First-principles data

- Mn substituting for Ni at the coincidence interface of Si-terminated NiSi2(111) with Ti-terminated TiN(111), substituting on the most open Ni site, one solute atom per 0.88 nm², matched at 7:12 surface cells, rotated by 10.9°, TiN strained by -2.8% and -2.8%: DFT-r2SCAN (remark: not checked against measurements; an idealized interface, with no sites tried inside the TiN) solute binding energy relative to a substitutional site in bulk NiSi2, negative if bound 0.61 eV